We ran TASK on near-interfacial V_O defect with one H atom added, a-SiO2 on a-InGaZnO4 (z = 1.3 Å into amorphous InGaZnO4, with z = 0 at interface 1) (remark: one site in one model; one charge is only metastable; the glass itself may hold the carrier; the passivant doesn't stay bonded at the defect; includes a wider rearrangement of the stack; the same calculation in HSE06 missed its lab check) and found that its transition level above valence band of amorphous InGaZnO4 (+3/+2) is 2.62 eV.
When a V_Ga + 3H complex near the amorphous Al2O3/amorphous InGaZnO4 interface (z = 0.4 Å into amorphous InGaZnO4, with z = 0 at interface 1) is calculated with hybrid DFT (HSE06) (remark: one site in one model; includes a wider rearrangement of the stack; this method missed its lab check), the transition level above valence band of amorphous InGaZnO4 (+4/0) is 1.32 eV.